α-cristobalite SiO2(101) slab bearing 4.9 NH2 per square nanometer of surface, gain peak (mostly the antisymmetric N-H stretch of weakly hydrogen-bonded NH2 bonded to Hf and Si) in the infrared difference spectrum (after less before, reacting groups only, field normal to the surface, 20 cm-1 line width) of the step N-H* + HfCl4 → N-HfCl3* + HCl, 1.6 nm² cell by r2SCAN+rVV10 (remark: not checked against measurements; one of several forms of this termination; the product may have lower forms) -> IR band strength gained per cell, quoted for a single line with the same peak height 22 km/mol